Simulation summary

- cubic perovskite lanthanum aluminum oxide: HLE17 reflectance at 589 nm 16.31 %, refractive index n (λ = 589 nm) 2.355, optical extinction coefficient at a wavelength of 589 nm 0.000, refractive index n (λ = 193 nm) 2.243, optical extinction coefficient at a wavelength of 193 nm 0.191; vs measured: LaAlO3 (phase not stated): refractive index = 4.98 (at 299792 nm, at 1 THz)
- Co2FePtNi2 (P4mm, No. 99): PBEsol reflectance at 589 nm 68.53 %, refractive index n (λ = 193 nm) 1.152, optical extinction coefficient at a wavelength of 193 nm 1.812